r²SCAN+SOC gives Cu at the Pd position (Cu_Pd) in Sr2PdNiAs4 in Pm, No. 6 (1 out of 4) (remark: doubtful: it includes the strain energy of another functional's geometry) a ΔE_sub of 0.74 eV. r²SCAN+D3(BJ) predicts that Sc at the W position (Sc_W) in scheelite calcium wolframate (1 out of 8) has a ΔE_sub of 4.93 eV. DFT (r2SCAN) gives Ti at the Zr position (Ti_Zr) (9-fold site) in Zr3Ga5 in Cmcm, No. 63 (1 out of 12) a ΔE_sub of 0.50 eV. DFT (PBEsol) gives S substituting for Cl in Ba2H2O2ClI in P3m1 (1 in 4) a ΔE_sub of 3.35 eV. DFT (r2SCAN) predicts that Ta at the Hf position (Ta_Hf) (4-fold site) in Hf6PdAs2 in P31m, No. 157 (1 out of 18) has a ΔE_sub of 0.54 eV. DFT (PBEsol) predicts that Ti at the Ca position (Ti_Ca) (site 3 of 3) in 5H-CaAlSi (1 out of 15) has a ΔE_sub of 1.13 eV. r²SCAN+D3(BJ) gives Hf at the Ti position (Hf_Ti) in ordered Zr0.5Ti0.5Se1.5Te0.5 in P3m1, No. 156 (1 out of 4) a ΔE_sub of -0.55 eV. GAM predicts that Al at the Pd position (Al_Pd) (4-fold site) in dipalladium silicide (Pd2Si) in P31m, No. 157 (1 out of 18) (remark: doubtful: it includes the strain energy of another functional's geometry) has a ΔE_sub of 1.44 eV. r²SCAN+rVV10 predicts that S at the O position (S_O) (2-fold site) in NaCdVO4 in Cmcm, No. 63 (1 out of 16) (remark: doubtful: it includes the strain energy of another functional's geometry) has a ΔE_sub of 2.44 eV. OFR2 predicts that Se at the Br position (Se_Br) in Cs2TaBrI5 in I4mm, No. 107 (1 out of 4) (remark: doubtful: it includes the strain energy of another functional's geometry) has a ΔE_sub of 0.33 eV. PET-OMat-S (machine-learned potential) gives Pt substituting for Ni (5-fold site) in Sr2CuNi3Sb4 in C222 (1 in 9) a ΔE_sub of -0.58 eV. DFT (PBEsol) gives Hf substituting for V in V2PtSi2 in P4/mbm (1 in 12) a ΔE_sub of -0.76 eV. DFT (r2SCAN) predicts that H substituting for O in Zr3O in R-3c (1 in 8) has a ΔE_sub of 5.55 eV. r²SCAN+D3(BJ) predicts that vanadium at the Ga position in wurtzite gallium monophosphide in P63mc, No. 186 (1 out of 18) has a ΔE_sub of 0.83 eV. DFT (PBEsol) predicts that Hf at the Ca position (Hf_Ca) in CaPtPdIn in F-43m, No. 216 (1 out of 8) has a ΔE_sub of -0.99 eV. DFT (PBEsol) predicts that Cr at the vanadium position (Cr_V) in WVS4 in P-3m1, No. 164 (1 out of 6) (remark: doubtful: it includes the strain energy of another functional's geometry) has a ΔE_sub of 0.86 eV. hybrid DFT (HSE06) predicts that Cd at the Au position (Cd_Au) in Zr2AuAg in I4/mmm, No. 139 (1 out of 8) has a ΔE_sub of 0.78 eV. r²SCAN+SOC predicts that Zn at the In position (Zn_In) in HgInCl in I4/mmm, No. 139 (1 out of 10) (remark: doubtful: it includes the strain energy of another functional's geometry) has a ΔE_sub of 0.92 eV. hybrid DFT (HSE06) predicts that Zn at the Al position (Zn_Al) in BaCaCuAl in R3m, No. 160 (1 out of 7) has a ΔE_sub of 0.02 eV. hybrid DFT (HSE06) predicts that Zr at the Sc position (Zr_Sc) (site 1 of 3) in discandium trisulfide (Sc2S3) in R-3, No. 148 (1 out of 12) has a ΔE_sub of 1.31 eV. MS1 predicts that Tc at the Re position (Tc_Re) in K4Re2OCl10 in Fmmm, No. 69 (1 out of 4) (remark: not the ground state; doubtful: it includes the strain energy of another functional's geometry) has a ΔE_sub of -1.54 eV. DFT (r2SCAN) predicts that Pt substituting for Ta in Ba2LaTaO6 in R-3 (1 in 4) has a ΔE_sub of 9.69 eV. DFT-LDA predicts that Ge at the O position (Ge_O) (site 1 of 4) in monocalcium dialuminate (CaAl4O7) in C2/c, No. 15 (1 out of 28) (remark: doubtful: it includes the strain energy of another functional's geometry) has a ΔE_sub of 9.45 eV. hybrid DFT (HSE06) gives Sb at the Mg position (Sb_Mg) in MgZn5SeTe5 in P3m1, No. 156 (1 out of 4) (remark: doubtful: it includes the strain energy of another functional's geometry) a ΔE_sub of 4.33 eV. MACE-MPA-0 (machine-learned potential) gives Te at the Sb position (Te_Sb) (site 2 of 2) in a sheet of InSbSe (1 out of 12) a ΔE_sub of -0.08 eV. hybrid DFT (HSE06) predicts that Au at the Zn position (Au_Zn) (12-fold site) in AgCu4Zn8 in C2/m, No. 12 (1 out of 16) has a ΔE_sub of -0.16 eV. rev-vdW-DF2 gives Br at the S position (Br_S) (site 1 of 2) in ordered PtSSe0.5Te0.5 in P21/m, No. 11 (1 out of 8) a ΔE_sub of 0.44 eV. r²SCAN+D3(BJ) predicts that As substituting for Si in NbSiSe in P4/nmm (1 in 8) has a ΔE_sub of 0.75 eV. optB86b-vdW gives W at the Mo position (W_Mo) in D019 MoCo3 in P63/mmc, No. 194 (1 out of 6) (remark: doubtful: it includes the strain energy of another functional's geometry) a ΔE_sub of -0.11 eV. DFT (PBEsol) predicts that Ni at the Pt position (Ni_Pt) (6-fold site) in Pt3Se4 in I41/amd, No. 141 (1 out of 12) has a ΔE_sub of -0.01 eV. DFT (PBEsol) predicts that Ca at the Mg position (Ca_Mg) in MgLaY in I4mm, No. 107 (1 out of 9) has a ΔE_sub of 0.43 eV. DFT (PBEsol) gives Al at the Mg position (Al_Mg) in MgNiP in P4/nmm, No. 129 (1 out of 16) a ΔE_sub of 0.48 eV.